formula, symmetry, case, theory, remark, result
4H-silicon carbide, -, "complex of gallium incorporated on the silicon sublattice and a missing silicon atom, first defect on the hexagonal (h) and second on the cubic (k) Si site, net magnetic moment 3 μB when the charge is -2 and 2 μB when it is -3", HSE06, the spin is unsure; the pair isn't bound at some charges, triple acceptor level (2-/3-) above E_v 2.66 eV; triple acceptor level (2-/3-) below E_c 0.48 eV
α-alumina, -, "complex of magnesium incorporated on the aluminum sublattice and a hydrogen interstitial, net magnetization 1 μB (q = -1), 0 μB (q = -2), metastable geometry for q = -1", HSE06, one charge is never the lowest (negative U); the pair isn't bound at some charges, double acceptor level (-/2-) above E_v 5.26 eV; double acceptor level (-/2-) below E_c 2.85 eV
zinc-blende AlAs, F-43m, "Al on As's site, net spin 3 μB at charge +1 and 2 μB at charge 0", HSE06, -, donor level (+/0) above E_v 0.75 eV; donor level (+/0) below E_c 1.34 eV
an extra Ni atom in amorphous WO3, -, mean over cells' lowest sites, PBEsol on r2SCAN geometries, not checked against measurements; a learned potential made the glass; charge or spin leaves the guest in some cells; this method may prefer other sites, triple donor level (3+/2+) above E_v 0.42 eV